Calculated properties

| Formula | Symmetry | Case | Functional | Remark | Result |
|---|---|---|---|---|---|
| zinc-blende InP | F-43m | interstitial P, charge 0, spin 1/2, about Cs symmetry, nucleus: P with 4 In at 2.55 to 2.58 Å, 3.4 Å from the atom with the most spin, mean of 2 alike | DD-PBE0 on HSE06 geometries | the isotropic part lacks core polarization | ³¹P isotropic hyperfine interaction a<sub>iso</sub> 82.4 MHz; dipolar ³¹P hyperfine coupling T (A∥ = A<sub>iso</sub> + 2T) 6.75 MHz |
| cleavage of the In–P bond by HF in water for the InCl<sub>2</sub>(H<sub>2</sub>O)-PH<sub>2</sub> cluster model of InP | - | +3 explicit H₂O, c(etchant) = 1 mol/L, metal first coordinates the entering group, alternative to the most favorable path found | r2SCAN-D4/SMD//B3LYP-D4 | this method missed its lab check; rough, as a constrained structure stands in for a saddle; the metal has fewer neighbors than in many solids, so may react far more easily than its film; the metal may hold too few waters; ωB97M-V's barriers on metals are below measured ones | Gibbs energy of activation at 25 °C taken as the largest increase from the reactants or any preceding minimum 50.8 kJ mol⁻¹ |
| Si2N2O | Cmc21 | Cu on Si's site, charge -1, spin 1, about C1 symmetry, nucleus: N with 2 Si at 1.68 to 1.69 Å and 1 Cu at 1.91 Å, 1.91 Å from the atom with the most spin | hybrid DFT (HSE06) | - | isotropic hyperfine parameter A<sub>iso</sub> of ¹⁴N 25.2 MHz; ¹⁴N dipolar HFCC A<sub>dip</sub> (A∥ = A<sub>iso</sub> + 2A_dip) 5.80 MHz; e²Qq/h (¹⁴N) -2.78 MHz; nuclear quadrupole coupling asymmetry η 0.63; spin density integrated over the atom's Voronoi cell 0.235 electrons; site-projected net spin of s character (PAW sphere) 0.020 electrons |
| polar o-phase of ZrO<sub>2</sub> (Pca2₁) | - | (011) film, ε<sub>xx</sub> = ε<sub>yy</sub> = -1% | r2SCAN+rVV10 | not checked against measurements | mean static dielectric constant at fixed strain 24.3; low-frequency dielectric constant along the growth direction at constant strain 26.2; orientationally averaged ε<sub>∞</sub> 5.07; static dielectric constant for E ∥ a (long axis), clamped cell 20.7; static dielectric constant along b at fixed strain 26.2; static relative permittivity ε<sub>r</sub> along the polar c-axis at constant strain 26.0 |
| gas-phase reaction CoCp(C2H4)2 → Co(C2H4)2 + Cp | - | - | a collision-limit estimate on ωB97M(2)//PBE0-D3(BJ) | not checked against measurements; far from the other functionals | log10 of the upper-bound first-order rate constant (s⁻¹) in the high-pressure limit at 200 °C -24.5; log10 of the upper-bound first-order rate constant (s⁻¹) in the high-pressure limit at 300 °C -16.7; log10 of the upper-bound first-order rate constant (s⁻¹) in the high-pressure limit at 400 °C -11.2 |
| hydroxyl-covered wurtzite ZnO(0001) (bridging OH coverage 5.6 nm⁻²) | - | tetrakis(dimethylamido)hafnium adsorbed, simulation cell cross-section 1.08 nm² | r2SCAN+rVV10 | includes a rearrangement of the surface; the polar slab has an unscreened field | nearest-neighbour distance from the molecule's Hf to surface O 2.11 Å; nearest-neighbour distance from the molecule's N to surface Zn 2.06 Å; maximum relative elongation of the molecule's Hf–N bonds on adsorption 16 %; net Bader charge on the adsorbed molecule 0.08 e |
| polar orthorhombic (Pca21) ZrO2 with Ti on 6.25% of the cation sites | - | stress-free, one quasi-random Zr30Ti2O64 cell, uniform polarization reversal through the tetragonal structure | DFT (LDA) | not checked against measurements | polarisation switching barrier 38.3 meV per formula unit; energy of the switched state referenced to the as-built state, dopants staying on the same sites 2.4 meV per formula unit; ½ΔP on switching, c-axis component 56.8 μC cm⁻² |
| dissociation of adsorbed CHC into C2* and H* on Al-terminated RuAl(100) | - | - | harmonic transition-state theory on rev-vdW-DF2 | this method missed its lab check on barriers | log10 of the forward rate constant in s⁻¹ at 200 °C 6.6; log10 of the forward rate constant in s⁻¹ at 300 °C 7.7; log10 of the forward rate constant in s⁻¹ at 400 °C 8.4; log10 of the reverse rate constant in s⁻¹ at 300 °C, per site at unit coverages 9.1 |
| overall ALD reaction Mo(C<sub>6</sub>H<sub>6</sub>)(CO)<sub>3</sub>(g) + 6 HCOOH(g) → Mo(s) + 15 CO(g) + 9 H<sub>2</sub>(g) | - | - | RPBE//rev-vdW-DF2 | this method missed its lab check, putting depositions too far uphill | electronic reaction energy ΔE<sub>r</sub> 14.69 eV; free energy change of the reaction at 200 °C, 1 bar of each gas 0.68 eV; free energy change of the reaction at 300 °C, 1 bar of each gas -1.70 eV; free energy change of the reaction at 400 °C, 1 bar of each gas -4.09 eV |
| w-GaN:Sc with Sc at 8.33% of cation sites | - | ε = 0% (biaxial), (0001) film, Ga<sub>44</sub>Sc<sub>4</sub>N<sub>48</sub> SQS supercell, collective wurtzite-to-wurtzite inversion via the layered-hexagonal geometry | DFT (LDA) | - | ½ΔP on switching, c-axis component 132.8 μC cm⁻² |
| aqueous cleavage of the In-N bond of [In(OH)3-NH2]⁻ (a cluster model of InN in an alkali) by F⁻ | - | 3 extra explicit H2O, [etchant] = 1 M, incoming ligand coordinates to the metal first | PBE0-D3(BJ)/SMD//B3LYP-D4 | this method missed its lab check; continuum solvation is poor at so high a charge; the metal has fewer neighbors than in many solids, so may react far more easily than its film; the metal may hold too few waters; ωB97M-V's barriers on metals are below measured ones | Gibbs energy of activation at 25 °C taken as the largest increase from the reactants or any preceding minimum 31.6 kJ mol⁻¹; log10 k (Eyring, per bond, k in s⁻¹, 25 °C, 1 M etchant) 7.3 |
| polar Pca2₁ ZrO<sub>2</sub> containing In on 6.25% of cation sites together with compensating O-site vacancies on 1.56% of O sites | - | (001) film, in-plane biaxial strain 0%, a single quasi-random Zr<sub>30</sub>In<sub>2</sub>O<sub>63</sub> configuration | r2SCAN+rVV10 | - | volume per cation site 34.05 Å^3; mean displacement of the anions along the polar axis from the cubic fluorite positions 0.267 Å; mean of the two in-plane normal stresses (positive in tension) 0.0 GPa |
| an extra Zn atom in amorphous Si3N4 | - | charge 0, mean over cells' lowest sites | DFT (r2SCAN) | a learned potential made the glass; the guest binds to a flaw of the glass in some cells | Bader charge on the Zn atom 0.90 e; total spin moment M<sub>tot</sub> 0 μ_B |
| e + GeFBr<sub>3</sub> → F + GeBr<sub>3</sub>+ + 2e (dissociative ionization, gas phase) | - | - | CCSD(T)//ωB97X-D3(BJ) | not checked against measurements | thermodynamic threshold (T = 0 K) 13.12 eV |
| elementary step CHCHCH* + * → C<sub>2</sub>H<sub>2</sub>* + CH* on Si-terminated NiSi<sub>2</sub>(111) | - | - | harmonic transition-state theory on optB88-vdW//rev-vdW-DF2 | the same calculation in rev-vdW-DF2 missed its lab check on barriers | log10 of the forward rate constant in s⁻¹ at 200 °C -12.0; log10 of the forward rate constant in s⁻¹ at 300 °C -7.6; log10 of the forward rate constant in s⁻¹ at 400 °C -4.5; log10 of the reverse rate constant in s⁻¹ at 300 °C, per site at unit coverages 2.0 |
| a shorted capacitor of wurtzite Al0.67Sc0.33N (0001) between W(110) electrodes | - | 6 cation planes thick, ordered alloy with zigzag chains of the rarer cation, bcc W strained to fit the film, abrupt single-domain model | TASK on r2SCAN+rVV10 geometries | the same calculation in r2SCAN+rVV10 missed its lab check; the film is so thin that its interfaces distort its middle; includes any change in the interface's bonding | change in electron barrier height on polarisation reversal (pointing away from the electrode minus towards it) -0.66 eV |
| 4H-silicon carbide | P6<sub>3</sub>mc | nickel replacing silicon, 4H polytype, charge +1, spin 1/2, on the hexagonal site of Si, about Cs symmetry, nucleus: C with 3 Si at 1.90 to 1.91 Å and 1 Ni at 1.93 Å, 1.93 Å from the atom with the most spin | r2SCAN on HSE06 geometries | - | spin density integrated over the atom's Voronoi cell 0.009 electrons |
| the reaction RhCl(CO)2* → RhCl(CO)* + CO* on Rh(111) precovered with 6.0 Cl per nm² | - | 1.01 nm² cell | r2SCAN+rVV10//rev-vdW-DF2 | the same calculation in rev-vdW-DF2 missed its lab check on clean surfaces' barriers; the slab's lower magnetic state isn't used | transition-state energy relative to that on the clean surface, both referenced to the gas phase 1.72 eV |
| c-boron nitride | - | fluorine replacing nitrogen, charge state 0, 1×10²⁰ defects per cm³ | r2SCAN + T-matrix and Boltzmann transport | this method missed its lab check; rough, as a distortion around the defect is nearly unstable | lattice thermal conductivity at 300 K with defect scattering from the mass difference only 764 W/m·K; κ<sub>lat</sub> at 300 K with the defect modeled as a pure force-constant perturbation 324 W/m·K |
| [Zn(C<sub>7</sub>H<sub>5</sub>O<sub>2</sub>)(H<sub>2</sub>O)<sub>5</sub>]⁺(aq) | - | octahedral, singlet, ligand bound by 1 carboxyl O; ligand, in any protonation state: benzoate | B3LYP-D4/C-PCM with no outer waters | - | highest harmonic vibrational frequency 3829 cm^-1 |
| amorphous Al2O3 with 7.2 OH per nm² | - | Cl atom (bonded to Si; accepting 2 H bonds from O) of intact adsorbed SiH3Cl, coverage 0.90 per nm² | HSE06 ΔSCF on r2SCAN+rVV10 geometries | its lab check passed, but had no case like this; one small patch, and a learned potential made the glass; the surface is metastable, as it has a lower form; a bond of the surface opens | Cl 2p3/2 XPS peak position on a binding-energy scale zeroed at the adsorbate-free surface's vacuum level and calibrated with one measured line 203.37 eV |
| bare Si(100) slab with p(2×2) dimer buckling | - | I atom (bonded to Si of the surface) of reacted HI (split into I (on Si) and H (on Si)), surface concentration Γ = 0.85 nm⁻² | HSE06 ΔSCF on r2SCAN+rVV10 geometries | its lab check passed, but had no case like this; other products may be lower | I 3d5/2 XPS peak position on a binding-energy scale zeroed at the adsorbate-free surface's vacuum level and calibrated with one measured line 624.52 eV |
| reaction Rh(C2H4)2(Cp)* → Rh(C2H4)2* + (Cp)* on Si-terminated MnP-type RhSi(011) (axes b < a < c) | - | - | RPBE//rev-vdW-DF2 | DFT didn't follow the whole path; the saddle is mainly another motion than the bond's breaking | transition-state energy relative to the gas-phase reactant 1.16 eV |
| the gas-phase dissociative electron attachment e⁻ + InO(OH) → InO + OH⁻ | - | - | ωB97M-V//ωB97X-D3(BJ) | not checked against measurements | thermodynamic threshold (T = 0 K) 1.16 eV |